Computed values

HfC on InAs(110) by r2SCAN -> specific interfacial energy 0.58 J/m^2
Cr$_{3}$Si on Si(001), with Au segregated at the interface by r2SCAN -> specific interfacial energy 1.68 J/m^2